Calculated properties

FeO5S (#15) by r2SCAN+U → distance between the nearest sulfur and oxygen atoms 1.46 angstrom, distance between the nearest iron and oxygen atoms 1.79 angstrom
HfY2LaN4 (#10) by r2SCAN → distance between the nearest hafnium and nitrogen atoms 2.29 angstrom, distance between the nearest yttrium and nitrogen atoms 2.39 angstrom, distance between the nearest lanthanum and nitrogen atoms 2.51 angstrom
Sc2YS2 (#166) by r2SCAN → distance between the nearest scandium and sulfur atoms 2.60 angstrom, distance between the nearest yttrium and sulfur atoms 2.73 angstrom
InBa2GeTe5 (#36) by r2SCAN+rVV10 → distance between the nearest germanium and tellurium atoms 2.66 angstrom, distance between the nearest indium and tellurium atoms 2.77 angstrom, distance between the nearest barium and tellurium atoms 3.46 angstrom
SnFeCu6S8 (#216) by r2SCAN → distance between the nearest copper and sulfur atoms 2.26 angstrom, distance between the nearest iron and sulfur atoms 2.26 angstrom, distance between the nearest tin and sulfur atoms 2.41 angstrom
Zn5Au4Ir (#123) by r2SCAN → distance between the nearest iridium and zinc atoms 2.60 angstrom, distance between the nearest gold and zinc atoms 2.72 angstrom
Ti3As2 (#62) by r2SCAN → distance between the nearest titanium and arsenic atoms 2.54 angstrom
half-Heusler BiPtSc by r2SCAN → distance between the nearest platinum and bismuth atoms 2.81 angstrom, distance between the nearest scandium and platinum atoms 2.81 angstrom
Ra2PtCmO6 (#225) by r2SCAN → distance between the nearest platinum and oxygen atoms 2.01 angstrom, nearest-neighbour distance d(Cm–O) 2.26 angstrom, distance between the nearest radium and oxygen atoms 3.02 angstrom
PrSBr (#14) by r2SCAN+rVV10 → distance between the nearest praseodymium and sulfur atoms 2.82 angstrom, distance between the nearest praseodymium and bromine atoms 3.02 angstrom
FeV3N (#63) by r2SCAN → distance between the nearest vanadium and nitrogen atoms 1.99 angstrom, distance between the nearest vanadium and iron atoms 2.41 angstrom
V11Sb9O40 (#2) by r2SCAN+U → distance between the nearest vanadium and oxygen atoms 1.74 angstrom, distance between the nearest antimony and oxygen atoms 1.95 angstrom
AlRhTi2 (#216) by r2SCAN → distance between the nearest titanium and aluminum atoms 2.70 angstrom, distance between the nearest titanium and rhodium atoms 2.70 angstrom, shortest Ti–Ti bond length 2.70 angstrom
alpha-AgI3O8 by r2SCAN → distance between the nearest iodine and oxygen atoms 1.79 angstrom, distance between the nearest silver and oxygen atoms 2.41 angstrom
CaAgK2Br5 (#36) by r2SCAN+rVV10 → distance between the nearest silver and bromine atoms 2.58 angstrom, distance between the nearest calcium and bromine atoms 2.87 angstrom, distance between the nearest potassium and bromine atoms 3.22 angstrom
Sr2Ni4InAs3 (P-4m2) by r2SCAN → distance between the nearest nickel and arsenic atoms 2.39 angstrom, distance between the nearest nickel and indium atoms 2.53 angstrom, distance between the nearest strontium and nickel atoms 3.18 angstrom